Computed values

With RPBE, we obtain for a (110) slab of molybdenum aluminum carbide Mo₃Al₂C (No. 213) an adsorption energy of O by RPBE of -1.312 eV. With RPBE, we obtain for tetragonal W₅Si₃ (remark: −1.07 eV on another face) an adsorption energy of O by RPBE of -1.37 eV.